## SnPb2S2Se (space group P3m1, #156)
optPBE-vdW results
remark: without LO-TO splitting
ω_max(Γ): 223 cm-1